Relaxed structures from a DFT study of C on As's site at the Ga core of the Frank partial of vacancy type in GaAs (F-43m)

They can include metastable forms and reference structures, such as a clean host or a free molecule. Learned potentials proposed many of the starting structures, and made any amorphous part.

The defect in the dipole's cell (As307CGa308, charge +1), relaxed in r2SCAN:
616
Lattice="21.3215 -21.2769 -1.8854 20.0624 21.2769 1.9412 0 0 16.0337" pbc="T T T"
As 28.455 -5.204 -0.074
As 23.968 -11.874 0.049
Ga 26.284 -11.031 0.025
As 26.287 -8.579 0.021
Ga 21.706 -7.758 0.049
Ga 28.534 -7.602 0.004
As 33.061 -7.433 0.024
Ga 7.866 -6.64 0.044
Ga 35.266 -6.252 0.047
As 21.74 -5.312 0.041
Ga 24.056 -4.558 0.008
As 7.916 -4.17 0.033
Ga 30.528 -3.951 0.018
As 35.239 -3.731 0.029
Ga 10.28 -3.615 -0.03
Ga 3.35 -2.955 0.03
Ga 37.615 -2.85 0.044
As 24.119 -2.124 0.031
Ga 29.53 -1.728 0.025
Ga 26.389 -1.26 -0.005
As 3.497 -0.469 0.042
As 37.71 -0.355 0.048
As 19.106 -18.343 0.091
Ga 21.493 -17.579 0.094
As 21.583 -15.117 0.072
Ga 23.94 -14.335 0.059
Ga 16.948 -14.103 0.077
As 17.003 -11.637 0.071
Ga 19.35 -10.95 0.065
Ga 12.433 -10.404 0.078
As 19.382 -8.499 0.063
As 12.447 -7.948 0.091
Ga 14.817 -7.389 0.061
As 14.85 -4.956 0.064
Ga 17.198 -4.326 0.07
As 17.254 -1.907 0.092
Ga 19.573 -1.172 0.068
Ga 12.707 -0.589 0.098
Ga 14.956 2.126 0.22
As 12.601 1.744 0.873
Ga 9.461 7.604 1.771
As 9.509 10.072 1.849
As 7.36 6.198 1.933
As 14.09 7.673 1.922
As 16.306 11.033 1.949
Ga 11.67 11.347 1.906
Ga 27.458 -14.284 2.032
As 27.471 -11.783 2.037
Ga 29.679 -10.614 2.01
As 29.748 -8.152 2.029
Ga 25.15 -7.781 2.031
Ga 31.876 -6.791 2.037
As 25.145 -5.33 2.038
Ga 20.631 -4.46 2.05
Ga 27.397 -4.405 1.982
As 31.865 -4.264 2.032
As 4.502 -3.835 2.033
Ga 6.893 -3.164 2.035
Ga 34.045 -2.929 2.043
As 27.736 -1.975 2.021
Ga 23.015 -1.256 2.043
As 7.173 -0.65 2.024
As 34.07 -0.306 2.042
Ga 4.813 0.321 2.021
Ga 31.881 0.985 2.029
As 23.001 1.171 2.04
Ga 25.313 1.933 2.017
As 4.969 2.824 2.009
As 32.158 3.469 2.02
Ga 7.375 3.617 2.016
Ga 34.543 4.028 2.023
As 25.311 4.343 2.016
As 18.54 4.526 2.045
Ga 27.655 4.915 2.015
Ga 20.83 5.301 2.025
As 34.653 6.515 2.013
As 27.729 7.351 2.002
As 20.849 7.741 1.993
Ga 30.108 7.86 2.007
Ga 23.165 8.475 1.996
Ga 16.34 8.592 1.962
As 30.126 10.319 1.999
As 23.19 10.919 1.982
Ga 25.53 11.6 1.986
Ga 18.614 11.869 1.964
As 25.564 14.049 1.977
As 18.634 14.325 1.954
Ga 20.976 15.105 1.965
As 21.039 17.565 1.958
As 22.68 -18.407 2.102
Ga 17.939 -17.492 2.094
As 25.118 -15.146 2.066
As 18.063 -15.013 2.081
Ga 20.424 -14.279 2.078
As 20.478 -11.816 2.069
As 13.549 -11.337 2.072
Ga 22.814 -11.049 2.055
Ga 15.902 -10.717 2.074
As 22.839 -8.592 2.053
As 15.925 -8.265 2.076
As 8.961 -7.566 2.055
Ga 18.274 -7.623 2.068
Ga 11.311 -6.961 2.066
As 18.31 -5.185 2.069
As 11.329 -4.476 2.072
Ga 13.74 -4.11 2.071
As 20.704 -2.023 2.061
As 13.713 -1.714 2.079
Ga 16.093 -1.069 2.085
Ga 38.951 0.455 2.051
As 16.26 1.324 2.096
Ga 18.529 2.095 2.064
Ga 13.986 5.276 2.126
As 11.56 4.768 2.534
As 12.745 1.51 3.389
As 10.837 6.912 3.652
Ga 12.89 8.295 3.904
As 12.884 10.733 3.919
Ga 15.129 11.784 3.95
As 15.141 14.259 3.94
As 17.485 17.601 3.942
As 19.968 20.877 3.948
Ga 26.274 -11.042 4.044
As 26.276 -8.584 4.046
As 12.451 -7.935 4.046
Ga 28.502 -7.58 4.025
As 33.069 -7.452 4.042
As 28.471 -5.184 4.037
Ga 24.017 -4.557 4.049
Ga 30.535 -3.902 4.04
As 35.266 -3.731 4.049
Ga 3.347 -2.959 4.028
Ga 29.538 -1.704 4.023
Ga 26.378 -1.233 4.047
As 3.501 -0.475 4
Ga 1.162 0.397 3.996
As 30.543 0.486 4.039
Ga 35.364 0.517 4.037
As 26.412 1.144 4.041
Ga 21.874 2.012 4.048
Ga 15.041 2.124 4.03
As 8.553 2.62 4.045
As 35.618 3.046 4.033
Ga 3.749 3.654 3.996
As 28.742 4.109 4.042
As 21.921 4.447 4.036
Ga 31.129 4.474 4.037
Ga 24.231 5.177 4.04
Ga 17.433 5.353 4.046
As 31.214 6.934 4.017
Ga 33.579 7.479 4.02
As 24.278 7.61 4
As 17.438 7.785 3.987
Ga 26.617 8.269 3.986
Ga 19.737 8.588 3.997
As 26.645 10.704 3.985
As 19.748 11.036 3.975
Ga 29.019 11.249 4
Ga 22.077 11.796 3.983
As 22.119 14.253 3.973
Ga 24.473 14.968 3.982
Ga 17.462 15.133 3.955
Ga 19.861 18.401 3.954
As 19.107 -18.345 4.103
Ga 21.494 -17.584 4.107
As 21.581 -15.121 4.086
Ga 23.937 -14.342 4.075
Ga 16.946 -14.109 4.083
As 23.96 -11.878 4.064
As 17.002 -11.643 4.076
Ga 19.348 -10.952 4.074
Ga 12.44 -10.391 4.061
As 19.381 -8.502 4.071
Ga 21.706 -7.762 4.061
Ga 14.818 -7.368 4.086
Ga 7.859 -6.635 4.059
Ga 35.273 -6.255 4.057
As 21.716 -5.316 4.063
As 14.851 -4.93 4.096
Ga 17.207 -4.324 4.079
As 7.901 -4.162 4.064
Ga 37.629 -2.849 4.063
As 24.117 -2.123 4.053
As 17.259 -1.904 4.071
Ga 19.577 -1.168 4.058
Ga 12.711 -0.779 4.137
As 37.709 -0.354 4.054
Ga 8.248 0.116 4.148
As 19.573 1.262 4.092
As 15.167 4.52 4.087
Ga 10.27 -3.639 4.177
Ga 11.024 3.107 4.249
As 10.355 -1.22 4.816
Ga 28.625 1.818 4.801
Ga 9.551 7.338 5.783
As 9.591 9.887 5.829
As 7.345 6.152 5.9
As 13.988 7.545 5.94
Ga 11.675 11.319 5.924
Ga 27.493 -14.306 6.048
As 27.486 -11.8 6.038
Ga 29.709 -10.659 5.958
As 29.762 -8.181 6.002
Ga 31.875 -6.789 6.041
As 31.866 -4.259 6.05
As 4.466 -3.85 6.041
As 34.13 -0.336 6.049
Ga 4.665 0.34 6.03
Ga 31.939 0.867 6.042
Ga 25.239 1.893 6.046
As 4.951 2.823 5.999
As 32.155 3.406 6.031
Ga 7.374 3.605 6.018
Ga 34.528 4.018 6.036
As 25.351 4.326 6.03
Ga 27.679 5.052 6.024
Ga 20.814 5.291 6.04
As 34.65 6.507 6.027
As 27.715 7.45 6.011
As 20.86 7.733 5.997
Ga 30.111 7.88 6.015
Ga 16.25 8.527 5.981
Ga 23.174 8.476 6
As 30.135 10.335 6.007
As 23.191 10.918 5.988
As 16.277 10.989 5.962
Ga 25.535 11.582 5.995
Ga 18.59 11.848 5.974
As 25.562 14.036 5.99
As 18.622 14.31 5.963
Ga 20.967 15.097 5.972
As 21.031 17.56 5.962
As 22.692 -18.406 6.115
Ga 17.936 -17.491 6.103
As 25.137 -15.147 6.076
As 18.059 -15.012 6.091
Ga 20.42 -14.279 6.087
As 20.476 -11.815 6.079
As 13.538 -11.316 6.078
Ga 22.811 -11.047 6.069
Ga 15.9 -10.73 6.08
As 22.838 -8.59 6.067
As 15.927 -8.284 6.078
Ga 25.148 -7.776 6.059
As 8.974 -7.573 6.061
Ga 18.273 -7.628 6.078
Ga 11.36 -7.09 6.077
As 25.145 -5.326 6.059
As 18.306 -5.192 6.084
As 11.415 -4.662 6.084
Ga 20.627 -4.467 6.078
Ga 27.397 -4.399 6.087
Ga 13.752 -4.007 6.1
Ga 6.834 -3.165 6.064
Ga 34.06 -2.944 6.058
As 20.678 -2.032 6.073
As 27.754 -1.973 6.052
As 13.862 -1.562 6.143
Ga 22.992 -1.266 6.06
Ga 16.213 -1.026 6.089
As 6.925 -0.634 6.084
Ga 38.959 0.452 6.06
As 22.956 1.16 6.053
As 16.061 1.378 6.135
Ga 18.396 2.111 6.079
As 18.511 4.537 6.069
Ga 13.893 5.092 6.074
As 12.098 3.459 6.386
As 10.386 -1.184 7.344
Ga 28.626 1.811 7.275
As 10.69 6.89 7.851
Ga 12.819 8.216 7.939
As 12.864 10.684 7.939
Ga 26.286 -11.031 8.046
Ga 28.538 -7.603 8.023
As 7.916 -4.169 8.048
Ga 10.28 -3.615 7.985
Ga 3.35 -2.955 8.047
Ga 8.335 0.211 7.965
Ga 1.16 0.399 8.036
As 30.541 0.468 8.043
As 26.42 1.127 8.045
As 8.584 2.831 8.047
As 35.617 3.041 8.041
Ga 3.769 3.654 8.005
As 28.742 4.109 8.011
As 21.928 4.446 8.04
Ga 31.129 4.474 8.02
Ga 24.233 5.185 8.013
As 31.214 6.934 8.018
Ga 33.574 7.493 8.025
As 24.274 7.616 8.011
As 17.447 7.785 7.981
Ga 26.615 8.266 8.032
Ga 19.744 8.585 7.99
As 26.642 10.701 8.011
As 19.749 11.033 7.979
Ga 29.014 11.247 8.009
Ga 15.107 11.768 7.959
Ga 22.075 11.791 7.988
As 22.11 14.246 7.979
As 15.134 14.253 7.954
Ga 24.46 14.957 7.987
Ga 17.458 15.131 7.965
As 17.486 17.601 7.962
Ga 19.867 18.403 7.968
As 19.992 20.88 7.957
As 19.106 -18.343 8.109
Ga 21.494 -17.579 8.111
As 21.583 -15.117 8.09
Ga 23.94 -14.335 8.077
Ga 16.947 -14.104 8.095
As 23.969 -11.874 8.069
As 17.002 -11.637 8.088
Ga 19.349 -10.95 8.084
Ga 12.432 -10.404 8.095
As 26.289 -8.579 8.061
As 19.382 -8.499 8.082
As 12.447 -7.948 8.107
Ga 21.707 -7.758 8.075
Ga 14.817 -7.389 8.076
As 33.06 -7.434 8.057
Ga 7.866 -6.639 8.06
Ga 35.265 -6.252 8.072
As 21.741 -5.312 8.085
As 28.457 -5.204 8.133
As 14.851 -4.956 8.079
Ga 24.057 -4.558 8.091
Ga 17.198 -4.326 8.085
Ga 30.528 -3.95 8.063
As 35.238 -3.731 8.087
Ga 37.614 -2.851 8.082
As 24.12 -2.124 8.065
As 17.255 -1.906 8.108
Ga 29.529 -1.726 8.072
Ga 26.39 -1.257 8.065
Ga 19.573 -1.172 8.088
Ga 12.707 -0.59 8.113
As 3.497 -0.47 8.06
As 37.708 -0.357 8.067
Ga 35.363 0.511 8.062
As 19.574 1.259 8.054
Ga 21.873 2.012 8.057
As 15.11 4.533 8.117
Ga 17.389 5.354 8.079
Ga 14.957 2.127 8.234
Ga 10.717 4.379 8.163
As 12.601 1.744 8.885
Ga 9.46 7.604 9.815
As 14.09 7.672 9.94
As 9.507 10.072 9.916
Ga 11.669 11.346 9.935
As 4.504 -3.835 10.049
As 7.174 -0.649 10.041
Ga 4.813 0.321 10.039
Ga 31.883 0.978 10.048
Ga 25.308 1.945 10.048
As 4.969 2.824 10.028
As 32.156 3.464 10.039
Ga 7.375 3.616 10.037
Ga 34.54 4.026 10.042
As 25.31 4.352 10.037
Ga 27.656 4.913 10.036
Ga 20.829 5.303 10.041
As 7.359 6.198 9.959
As 34.652 6.514 10.03
As 27.73 7.35 10.021
As 20.848 7.742 10.008
Ga 30.107 7.861 10.023
Ga 23.164 8.477 10.011
Ga 16.34 8.592 9.979
As 30.126 10.319 10.015
As 23.189 10.921 9.997
As 16.306 11.033 9.966
Ga 25.53 11.601 10.004
Ga 18.614 11.869 9.98
As 25.563 14.05 9.994
As 18.634 14.325 9.972
Ga 20.976 15.105 9.982
As 21.039 17.564 9.976
As 22.682 -18.404 10.12
Ga 17.939 -17.492 10.111
As 25.12 -15.139 10.085
As 18.063 -15.014 10.098
Ga 20.425 -14.278 10.096
Ga 27.458 -14.272 10.054
As 20.48 -11.816 10.087
As 27.471 -11.767 10.062
As 13.547 -11.338 10.088
Ga 22.816 -11.046 10.077
Ga 15.9 -10.718 10.091
Ga 29.657 -10.556 10.062
As 22.841 -8.593 10.074
As 15.922 -8.266 10.092
As 29.697 -8.081 10.099
Ga 25.149 -7.774 10.084
As 8.96 -7.566 10.072
Ga 18.271 -7.624 10.085
Ga 11.311 -6.962 10.081
Ga 31.843 -6.792 10.055
As 25.204 -5.331 10.095
As 18.298 -5.186 10.089
As 11.327 -4.477 10.087
Ga 20.616 -4.459 10.077
As 31.763 -4.257 10.128
Ga 13.738 -4.111 10.085
Ga 6.894 -3.164 10.051
Ga 33.994 -2.938 10.092
As 27.728 -2.07 10.081
As 20.701 -2.022 10.082
As 13.713 -1.715 10.094
Ga 23.013 -1.255 10.072
Ga 16.091 -1.069 10.1
As 34.067 -0.312 10.059
Ga 38.95 0.455 10.069
As 22.999 1.173 10.061
As 16.259 1.324 10.111
Ga 18.528 2.096 10.079
As 18.54 4.526 10.06
Ga 13.989 5.275 10.143
Ga 27.535 -4.544 10.358
As 11.563 4.762 10.554
As 12.745 1.507 11.401
As 10.846 6.902 11.68
Ga 12.894 8.293 11.924
As 12.889 10.731 11.941
Ga 28.504 -7.158 12.048
Ga 3.352 -2.958 12.045
Ga 29.515 -1.75 12.044
As 3.502 -0.474 12.018
Ga 1.163 0.399 12.013
Ga 15.041 2.122 12.046
As 35.617 3.044 12.049
Ga 3.75 3.659 12.014
As 31.212 6.932 12.033
Ga 33.577 7.477 12.037
As 24.276 7.617 12.016
As 17.44 7.785 12.003
Ga 26.617 8.268 12.003
Ga 19.738 8.588 12.013
As 26.645 10.704 12.003
As 19.75 11.036 11.991
Ga 29.019 11.249 12.016
Ga 15.133 11.782 11.969
Ga 22.077 11.796 11.999
As 15.143 14.256 11.961
As 22.12 14.253 11.989
Ga 24.474 14.968 11.999
Ga 17.463 15.131 11.974
As 17.491 17.599 11.967
Ga 19.865 18.401 11.975
As 19.968 20.877 11.966
As 19.111 -18.341 12.119
Ga 21.5 -17.575 12.124
As 21.59 -15.11 12.102
Ga 23.948 -14.319 12.092
Ga 16.945 -14.11 12.1
As 23.984 -11.849 12.081
As 17 -11.644 12.093
Ga 19.347 -10.954 12.09
Ga 26.298 -10.97 12.062
Ga 12.439 -10.394 12.077
As 19.376 -8.504 12.088
As 26.363 -8.5 12.064
As 12.449 -7.937 12.062
Ga 21.701 -7.764 12.077
Ga 14.815 -7.37 12.102
As 33.058 -7.444 12.059
Ga 7.86 -6.636 12.076
Ga 35.264 -6.261 12.074
As 21.706 -5.319 12.08
C 28.441 -5.16 12.053
As 14.842 -4.932 12.112
Ga 24.012 -4.575 12.066
Ga 17.196 -4.323 12.096
As 7.901 -4.162 12.081
Ga 30.185 -4.156 12.056
As 35.258 -3.738 12.066
Ga 37.625 -2.848 12.08
As 24.121 -2.134 12.07
As 17.254 -1.903 12.087
Ga 19.571 -1.166 12.075
Ga 26.393 -1.242 12.06
As 37.707 -0.353 12.071
As 30.565 0.429 12.058
Ga 35.36 0.514 12.053
As 26.412 1.137 12.058
As 19.568 1.264 12.109
Ga 21.868 2.016 12.065
As 8.554 2.619 12.063
As 28.747 4.083 12.053
As 21.919 4.45 12.053
As 15.169 4.517 12.104
Ga 31.129 4.473 12.053
Ga 24.227 5.186 12.056
Ga 17.434 5.352 12.063
Ga 10.271 -3.639 12.194
Ga 12.712 -0.78 12.152
Ga 8.248 0.115 12.165
Ga 11.025 3.102 12.266
As 10.356 -1.22 12.833
Ga 28.636 1.783 12.81
Ga 27.535 -4.537 13.744
Ga 9.549 7.347 13.801
As 9.589 9.903 13.849
Ga 29.686 -10.599 13.943
As 7.346 6.157 13.917
Ga 11.675 11.326 13.941
As 27.486 -11.784 14.048
As 29.712 -8.109 13.969
Ga 25.144 -7.769 14.04
As 25.206 -5.326 14.035
As 31.764 -4.255 13.988
Ga 34.009 -2.955 14.043
As 27.746 -2.064 14.025
Ga 4.666 0.342 14.047
Ga 25.234 1.902 14.049
As 4.953 2.825 14.016
As 32.154 3.403 14.045
Ga 7.375 3.607 14.034
As 25.348 4.332 14.042
Ga 27.682 5.037 14.034
As 34.649 6.505 14.043
As 27.717 7.44 14.024
As 13.995 7.541 13.957
As 20.86 7.734 14.015
Ga 30.111 7.878 14.031
Ga 16.254 8.525 13.998
Ga 23.173 8.478 14.018
As 30.133 10.333 14.024
As 23.191 10.92 14.005
As 16.283 10.987 13.979
Ga 25.536 11.582 14.012
Ga 18.594 11.846 13.992
As 25.563 14.037 14.006
As 18.626 14.308 13.98
Ga 20.969 15.097 13.989
As 21.038 17.559 13.979
As 22.693 -18.403 14.131
Ga 17.936 -17.491 14.119
As 25.139 -15.14 14.091
As 18.06 -15.012 14.107
Ga 20.421 -14.277 14.103
Ga 27.492 -14.293 14.061
As 20.477 -11.815 14.094
As 13.537 -11.317 14.095
Ga 22.811 -11.044 14.081
Ga 15.899 -10.731 14.097
As 22.838 -8.591 14.08
As 15.923 -8.285 14.095
As 8.974 -7.574 14.078
Ga 18.269 -7.629 14.094
Ga 11.36 -7.091 14.095
Ga 31.843 -6.79 14.058
As 18.293 -5.193 14.098
As 11.413 -4.662 14.102
Ga 20.61 -4.465 14.085
Ga 13.749 -4.007 14.119
As 4.467 -3.85 14.059
Ga 6.835 -3.166 14.082
As 20.673 -2.03 14.086
Ga 22.99 -1.267 14.063
Ga 16.211 -1.027 14.107
As 6.925 -0.634 14.101
As 34.129 -0.343 14.065
Ga 38.961 0.455 14.076
Ga 31.947 0.862 14.06
As 22.954 1.16 14.065
Ga 18.393 2.111 14.097
Ga 34.527 4.016 14.051
As 18.51 4.538 14.087
Ga 13.894 5.088 14.09
Ga 20.812 5.292 14.058
As 13.86 -1.562 14.16
As 16.059 1.377 14.153
As 12.105 3.447 14.4
Ga 28.632 1.805 15.284
As 10.386 -1.184 15.361
As 10.7 6.88 15.855
As 12.87 10.684 15.95
Ga 8.335 0.21 15.981
As 26.419 1.125 16.033
Ga 3.771 3.659 16.021
As 28.743 4.103 16.027
Ga 31.129 4.473 16.033
Ga 24.233 5.184 16.029
As 31.213 6.933 16.034
Ga 33.574 7.492 16.041
As 24.274 7.615 16.028
As 17.449 7.784 15.999
Ga 12.823 8.216 15.951
Ga 26.616 8.263 16.045
Ga 19.745 8.585 16.009
As 26.642 10.699 16.026
As 19.75 11.032 15.998
Ga 29.014 11.246 16.027
Ga 15.112 11.767 15.974
Ga 22.076 11.791 16.007
As 22.111 14.246 15.997
As 15.136 14.25 15.967
Ga 24.461 14.957 16.004
Ga 17.46 15.129 15.979
As 17.493 17.6 15.97
Ga 19.872 18.404 15.981
As 19.993 20.881 15.973
Ga 1.161 0.401 16.051
As 30.547 0.465 16.055
Ga 35.363 0.511 16.079
As 19.574 1.258 16.071
Ga 21.873 2.012 16.069
As 8.585 2.828 16.062
As 35.617 3.041 16.055
As 21.928 4.446 16.056
As 15.11 4.532 16.135
Ga 17.389 5.354 16.097
Ga 10.721 4.368 16.173
